First-principles data

UPuN2 in R-3m was studied in r²SCAN, where its magnitude of the U spin magnetic moment with spin-orbit coupling equals 0.95 Bohr magnetons, its magnitude of the Pu spin magnetic moment with spin-orbit coupling equals 4.16 Bohr magnetons and its total spin magnetic moment with spin-orbit coupling equals 3.63 μB per formula unit.
Within r²SCAN+rVV10, In1 Np1 S6 Sr2 in P2$_{1}$/c is found to have a magnitude of the Np spin magnetic moment with spin-orbit coupling of 2.14 Bohr magnetons and a total spin magnetic moment with spin-orbit coupling of 1.90 μB per formula unit.
Within r²SCAN, YRh2Bi in P4/mmm is found to have a magnitude of the Rh spin magnetic moment with spin-orbit coupling of 0.19 Bohr magnetons and a total spin magnetic moment with spin-orbit coupling of 0.36 μB per formula unit.
Within r²SCAN, FeSn2 in Fddd is found to have a magnitude of the Fe spin magnetic moment with spin-orbit coupling of 2.67 Bohr magnetons and a total spin magnetic moment with spin-orbit coupling of 2.35 μB per formula unit.
Ag1 Br6 Sc1 Tl1 in C2 was studied in r²SCAN+rVV10, where its magnitude of the Ag spin magnetic moment with spin-orbit coupling equals 0.25 Bohr magnetons.
Within r²SCAN+rVV10, Rb2KNpS4 in P2/m is found to have a magnitude of the Np spin magnetic moment with spin-orbit coupling of 2.20 Bohr magnetons and a magnitude of the S spin magnetic moment with spin-orbit coupling of 0.10 Bohr magnetons.
Co1 Ir1 Mn1 V1 in Pmmm was studied in r²SCAN, where its magnitude of the V spin magnetic moment with spin-orbit coupling equals 0.47 Bohr magnetons, its magnitude of the Mn spin magnetic moment with spin-orbit coupling equals 3.53 Bohr magnetons, its magnitude of the Co spin magnetic moment with spin-orbit coupling equals 1.68 Bohr magnetons, its magnitude of the Ir spin magnetic moment with spin-orbit coupling equals 0.23 Bohr magnetons and its total spin magnetic moment with spin-orbit coupling equals 5.82 μB per formula unit.
Within r²SCAN, I1 O8 P2 Pu1 in C2/m is found to have a magnitude of the Pu spin magnetic moment with spin-orbit coupling of 3.37 Bohr magnetons, a magnitude of the I spin magnetic moment with spin-orbit coupling of 0.13 Bohr magnetons and a total spin magnetic moment with spin-orbit coupling of 0.84 μB per formula unit.
Within r²SCAN+rVV10, Br6 K1 Pu1 in R$\bar{3}$ is found to have a magnitude of the Pu spin magnetic moment with spin-orbit coupling of 3.23 Bohr magnetons.
Within r²SCAN, Co4 Sc3 Ta1 in Pmmm is found to have a magnitude of the Sc spin magnetic moment with spin-orbit coupling of 0.29 Bohr magnetons, a magnitude of the Ta spin magnetic moment with spin-orbit coupling of 0.25 Bohr magnetons, a magnitude of the Co spin magnetic moment with spin-orbit coupling of 1.23 Bohr magnetons and a total spin magnetic moment with spin-orbit coupling of 2.24 μB per formula unit.
Within r²SCAN+rVV10, F8 O1 Os2 in C2/m is found to have a magnitude of the Os spin magnetic moment with spin-orbit coupling of 0.97 Bohr magnetons.
Within r²SCAN+rVV10, Cr1 K1 Te3 Zn1 in P2$_{1}$/m is found to have a magnitude of the Cr spin magnetic moment with spin-orbit coupling of 3.22 Bohr magnetons and a total spin magnetic moment with spin-orbit coupling of 3.01 μB per formula unit.
Within r²SCAN, Ni4 Pd1 Pt1 in C2/m is found to have a magnitude of the Ni spin magnetic moment with spin-orbit coupling of 0.90 Bohr magnetons, a magnitude of the Pd spin magnetic moment with spin-orbit coupling of 0.31 Bohr magnetons, a magnitude of the Pt spin magnetic moment with spin-orbit coupling of 0.38 Bohr magnetons and a total spin magnetic moment with spin-orbit coupling of 3.95 μB per formula unit.
Within r²SCAN+rVV10, P6 Pa2 Pu1 Sr3 in C2/m is found to have a magnitude of the Pa spin magnetic moment with spin-orbit coupling of 0.17 Bohr magnetons, a magnitude of the Pu spin magnetic moment with spin-orbit coupling of 4.53 Bohr magnetons and a total spin magnetic moment with spin-orbit coupling of 5.40 μB per formula unit.
Fe1 Se3 U1 in Cmcm was studied in r²SCAN, where its magnitude of the Fe spin magnetic moment with spin-orbit coupling equals 3.36 Bohr magnetons and its magnitude of the U spin magnetic moment with spin-orbit coupling equals 1.86 Bohr magnetons.
Within r²SCAN, SrPuRuO6 in P-31c is found to have a magnitude of the Pu spin magnetic moment with spin-orbit coupling of 2.50 Bohr magnetons, a magnitude of the Ru spin magnetic moment with spin-orbit coupling of 1.49 Bohr magnetons and a magnitude of the O spin magnetic moment with spin-orbit coupling of 0.13 Bohr magnetons.